First-principles data

We ran LAK on r²SCAN geometries on a Ga atom (bonded to 6 O; 3.61 Å from the defect) at an O vacancy holding two H (charge +2; as one H on metal and a hydroxyl; the missing O was bonded to 3 Ga; nearest metals Ga at 1.8 Å, Ga at 1.8 Å, Ga at 2.5 Å, Ga at 3.3 Å and Ga at 3.4 Å) in amorphous Ga-Zn oxide (Ga:Zn = 5:1) (remark: such values missed their lab check; a learned potential made the glass) and found that its quadrupole interaction constant C_Q of the ⁷¹Ga nucleus is 27.6 MHz.

When a Ga atom (bonded to 5 O; 3.63 Å from the defect) at interstitial H (charge +1; as a hydroxyl; nearest metals Ga at 2.3 Å, Ga at 2.4 Å, Ga at 2.7 Å, Ga at 2.7 Å and Ga at 3.0 Å) in amorphous Ga2O3 is calculated with HSE06 on r²SCAN geometries (remark: such values missed their lab check; a learned potential made the glass), the quadrupole interaction constant C_Q of the ⁷¹Ga nucleus is -12.7 MHz.

We ran r2SCAN on a Ga atom (bonded to 5 O; 3.56 Å from the defect) at an O vacancy holding two H (charge +2; as one H on metal and a hydroxyl; the missing O was bonded to 1 In, 2 Ga and 1 Zn; nearest metals Ga at 1.8 Å, Ga at 2.3 Å, In at 2.4 Å, Zn at 2.8 Å and Ga at 3.4 Å) in In-Ga-Zn oxide (amorphous, 2:3:1 metal atomic ratio) (remark: such values missed their lab check; a learned potential made the glass) and found that its quadrupole interaction constant C_Q of the ⁷¹Ga nucleus is 12.8 MHz and its η (EFG) is 0.59.

We ran r2SCAN on a Ga atom (bonded to 4 O; 2.46 Å from the defect) at interstitial H (charge -1; as a hydroxyl; nearest metals Zn at 2.2 Å, Ga at 2.5 Å, Zn at 2.5 Å, Zn at 2.7 Å and Ga at 3.0 Å) in a-GaZnO (Ga:Zn = 1:1) (remark: such values missed their lab check; a learned potential made the glass; metals trap two of the electrons) and found that its quadrupole interaction constant C_Q of the ⁷¹Ga nucleus is 14.7 MHz and its η (EFG) is 0.51.

We ran r2SCAN on a Ga atom (bonded to 4 O; 2.70 Å from the defect) at an O vacancy (charge +2; the missing O was bonded to 4 Ga; nearest metals Ga at 2.1 Å, Ga at 2.3 Å, Ga at 2.4 Å, Ga at 2.7 Å and Ga at 3.1 Å) in amorphous In-Ga oxide (In:Ga = 1:5) (remark: such values missed their lab check; a learned potential made the glass; includes a lasting rearrangement of the glass) and found that its quadrupole interaction constant C_Q of the ⁷¹Ga nucleus is -15.0 MHz and its η (EFG) is 0.83.

When a Ga atom (bonded to 5 O at 1.83 to 2.13 Å) in a-GaZnO (Ga:Zn = 2:1) (defect-free quenched configuration #7) is calculated with r²SCAN with semicore states (remark: such values missed their lab check; a learned potential made the glass), the quadrupole interaction constant C_Q of the ⁷¹Ga nucleus is 26.4 MHz.

When a Ga atom (bonded to 4 O at 1.83 to 1.87 Å) in In-Ga-Zn oxide (amorphous, 1:4:1 metal atomic ratio) (defect-free quenched configuration #4) is calculated with LAK on r²SCAN geometries (remark: such values missed their lab check; a learned potential made the glass), the quadrupole interaction constant C_Q of the ⁷¹Ga nucleus is -10.4 MHz.

When a Ga atom (bonded to 5 O; 3.74 Å from the defect) at an O vacancy holding one H (charge +1; as H on metal; the missing O was bonded to 2 Ga and 1 Zn; nearest metals Ga at 1.8 Å, Ga at 1.8 Å, Zn at 2.6 Å, Zn at 3.2 Å and Ga at 3.4 Å) in amorphous In-Ga-Zn oxide (In:Ga:Zn = 1:3:6) is calculated with HSE06 on r²SCAN geometries (remark: such values missed their lab check; a learned potential made the glass), the quadrupole interaction constant C_Q of the ⁷¹Ga nucleus is -17.9 MHz.

When a Ga atom (bonded to 4 O at 1.80 to 1.94 Å) in a-InGaO (In:Ga = 1:1) (defect-free quenched configuration #5) is calculated with LAK on r²SCAN geometries (remark: such values missed their lab check; a learned potential made the glass), the quadrupole interaction constant C_Q of the ⁷¹Ga nucleus is -28.1 MHz.

When a Ga atom (bonded to 4 O; 3.62 Å from the defect) at an O vacancy (charge +2; the missing O was bonded to 3 In and 1 Ga; nearest metals In at 2.0 Å, In at 2.2 Å, Ga at 2.4 Å, In at 2.8 Å and Zn at 3.6 Å) in low-density a-InGaZnO₄ model with ρ = 4.75 g·cm⁻³ is calculated with LAK on r²SCAN geometries (remark: such values missed their lab check; a learned potential made the glass; includes a lasting rearrangement of the glass), the quadrupole interaction constant C_Q of the ⁷¹Ga nucleus is -21.6 MHz.